Computed values

Crystal & Symmetry & Case & Method & Remark & Result \\
\hline
r-BN & R3m & neutral B interstitial, 50-atom cell & GW (G₀W₀@r2SCAN) & - & theoretical gap between filled and empty levels 2.004 eV \\
ScAlO3 perovskite & - & Pb_{Sc} center, 1/8 substitution & hybrid DFT (HSE06) & doubtful: it includes the strain energy of another functional's geometry & substitution energy 8.65 eV \\
Ti3Sb(101) surface & I4/mcm, No. 140 & slab thickness = 9.3 Å & hybrid DFT (HSE06) & doubtful: it includes the strain energy of another functional's geometry & surface energy 1.57 J/m² \\
NdVO4 & I41/amd, No. 141 & P_{V} center, 1/6 substitution & DFT (PBEsol) & doubtful & density of states within about 0.4 eV of the Fermi level 0.883 states/eV per atom \\
BaScAuS3(110) surface & Cmcm, No. 63 & slab thickness = 7.6 Å & HISS & - & electron affinity 2.84 eV \\
Sc2HfZr3Al6 & Imm2, No. 44 & - & PET-OMAD-S (machine-learned potential) & - & energy of formation -0.44 eV per atom \\
NbPtGe & Pnma & (010) surface, 5.9 Å film & DFT (r2SCAN) & - & mean distance to the nearest neighbour 2.509 Å; distance between the film's outermost nuclei 4.530 Å; shortest distance between two atoms 2.450 Å \\
CuIn2PSe2(100) surface & I-4m2, No. 119 & slab thickness = 4.1 Å & hybrid DFT (HSE06) & - & ionization potential 5.39 eV \\